Compound, Symmetry, Case, Theory, Remark, Result
wurtzite GaN, P63mc, "Li on Ga's site next to interstitial F, charge -1, atom: F with 1 N at 1.49 Å and 1 Li at 1.75 Å, part of the defect", r2SCAN ΔSCF, "such values missed their lab check, which had only other elements", core-level F 1s binding-energy shift (relative to F on N's site at charge +2) -1.64 eV; initial-state part of the F 1s shift (relative to F on N's site at charge +2) -1.53 eV; final-state (screening) part of the F 1s shift (relative to F on N's site at charge +2) -0.11 eV
a Ge vacancy near the interface of SiO2 on relaxed Si0.25Ge0.75(001), -, "9.0 Å into the Si0.25Ge0.75 from interface 2, at a site bonded to 3 Ge + 1 Si", HSE06, one site in one model; this method missed its lab check, isotropic Ge-73 hyperfine coupling of the atom with the most spin (charge state +1) -142.8 MHz
monoclinic zirconium dioxide, -, "Mn_Zr, charge +2, spin 1/2, about C1 symmetry, nucleus: O with 1 Mn at 1.84 Å and 2 Zr at 2.11 to 2.19 Å, 1.84 Å from the atom with the most spin", DD-PBE0 on HSE06 geometries, the ground state is unsure; may be spin-contaminated, isotropic ¹⁷O hyperfine coupling a 2.54 MHz; axial ¹⁷O hyperfine coupling b (A∥ = a + 2b) 13.9 MHz; quadrupole coupling eQVzz/h of ¹⁷O -4.54 MHz; net spin on the atom (in its Voronoi cell) 0.025 electrons
tetragonal STO, -, "W_Ti, net magnetization 0 μB (q = +2), 1 μB (q = +1)", HSE06, "depends on the cell's size; may include a distortion of the host itself; from an extrapolated curve; such barriers missed their lab check, and real ones can be far lower", Marcus capture barrier (electron capture at charge +2) 0.15 eV; Marcus capture barrier (hole capture at charge +1) 2.42 eV
alpha-aluminum oxide, R-3c, "Ag_i, charge +2, spin 1/2, about Ci symmetry, nucleus: Ag with 6 O at 2.07 to 2.18 Å and 2 Al at 2.30 Å, part of the defect and with the most spin", PBEsol on HSE06 geometries, "transition-metal guests' couplings missed their lab check; the orbital term is left out, and may be large", axial ¹⁰⁷Ag hyperfine coupling b (A∥ = a + 2b) 29.4 MHz
gas-phase conversion of Mo(CH3O)F5 to Mo(CH3O)2F4 via protonolysis by CH3OH with release of HF, -, -, ωB97M-V//ωB97X-D3(BJ), this method missed its lab check on activation energies, "activation enthalpy at 298 K (from separated reactants, singlet path) 35.9 kJ/mol"
zinc-blende indium(III) antimonide, -, C_i, DD-RSH-CAM, -, "distance from the C atom to its nearest neighbour, Sb (charge 0) 2.17 Å"
HI(a) → H(a) + I(a) on the Ru(0001) surface predosed with chlorine to a coverage of 6.9 atoms/nm², -, A = 1.02 nm², RPBE//rev-vdW-DF2, the clean surface's value is doubtful, "energy of the transition state less that on the clean surface, both relative to the gas 1.02 eV"
α-cristobalite SiO2(101) with 4.9 single silanols per nm², -, "O atom (in C12H14O3Y; bonded to O and C; one of 2 alike) of the adsorbed product of the step O-Y(MeCp)2* + O3 → O-Y(MeCp)(MeCpO3)* (earlier: Y(MeCp)3 binds at O-H and loses MeCp as MeCpH), coverage 0.61 per nm²", PBEsol ΔSCF on r2SCAN+rVV10 geometries, "its lab check passed, but had no case like this; the product may have lower forms; less sure, as electrons probably drifted into a level that the hole pulls down", "core-level O 1s binding energy (from the vacuum level of the adsorbate-free surface, calibrated to one measured line) 538.73 eV; core-level O 1s binding-energy shift (relative to the substrate's own line) 0.79 eV"
β-gallium(III) oxide, C2/m, "Va_O–Ca_Ga pair, Ga site with 6 O neighbours at a mean 2.00 Å and O site with 3 Ga neighbours at a mean 1.87 Å, magnetic moment 1 μ_B at q = 0 and 0 μ_B at q = -1, metastable configuration at q = 0", HISS, one charge is never the lowest (negative U); such values missed their lab check, vertical emission energy if radiative (electron capture at charge 0) 0.82 eV; vertical photoionization energy (electron release from charge -1) 3.97 eV
individual Pd adatom on top of the second pseudomorphic Pd layer on Mo(110), -, -, transition-state theory on PBEsol with r2SCAN+rVV10's prefactor, "not checked against measurements; the adatom is partly embedded, or the surface buckles under it; probably depends on the cell's size; the added element's arrangement is assumed", rate per path of hopping in the easiest direction (25 °C) 3700 s⁻¹; rate per path of hopping in the easiest direction (100 °C) 220000 s⁻¹; rate per path of hopping in the easiest direction (250 °C) 2.4e+07 s⁻¹; rate per path of hopping in the easiest direction (400 °C) 3.3e+08 s⁻¹
cubic Y2O3, Ia-3, "interstitial H next to interstitial O, charge 0, spin 1/2, about C1 symmetry, nucleus: O with 1 O at 2.23 Å and 4 Y at 2.25 to 2.35 Å, 2.23 Å from the atom with the most spin", PBEsol on HSE06 geometries, this charge is never the stable one, isotropic ¹⁷O hyperfine coupling a -46.6 MHz; axial ¹⁷O hyperfine coupling b (A∥ = a + 2b) -51.2 MHz; quadrupole coupling eQVzz/h of ¹⁷O -4.87 MHz; net spin on the atom (in its Voronoi cell) 0.334 electrons
subsurface interstitial O under the Si-terminated MnP-type RhSi(011) surface, -, "axes b < a < c, the most weakly bound atom of an adsorbed layer of 5.1 O atoms/nm² (4 per cell), with the others left on the surface, most stable site 2.15 to 4.3 Å deep", r2SCAN+rVV10 on rescaled rev-vdW-DF2 geometries, "the same calculation in rev-vdW-DF2 missed its lab check on pure metals; a host atom moved far off its site; reference state: metastable, as a structure with a displaced host atom lies lower", energy relative to O on the surface 2.08 eV
an O vacancy with added 2 H near the interface of amorphous Al2O3 on β-Ga2O3(-201), -, 3.3 Å into the β-Ga2O3 from interface 1, TASK, one site in one model; one charge is only metastable; the passivant doesn't stay bonded at the defect; includes a wider rearrangement of the stack; its depth differs with its charge; the same calculation in HSE06 missed its lab check, transition level above valence band of β-Ga2O3 (+3/+2) -1.75 eV
polar orthorhombic hafnia, Pca21, "Sr_Hf, charge -1, spin 1/2, about C1 symmetry, nucleus: Hf with 7 O at 2.02 to 2.27 Å, 4.0 Å from the atom with the most spin", HSE06, this charge is never the stable one; the electron may be partly the host's own; the isotropic part lacks core polarization, isotropic ¹⁷⁷Hf hyperfine coupling a 17.0 MHz; axial ¹⁷⁷Hf hyperfine coupling b (A∥ = a + 2b) 4.78 MHz
"CO on bare germanium(111), (2×2) with adatoms and rest atoms", -, "coverage 0.60 per nm², reacted: its C on 2 Ge, inserted into a surface bond, and in the surface 1 Ge-Ge bond opened", RPBE-D3//r2SCAN+rVV10, the same calculation in r2SCAN+rVV10 missed its lab check; other products may be lower, reactive adsorption energy from the gas (negative if exothermic) -0.17 eV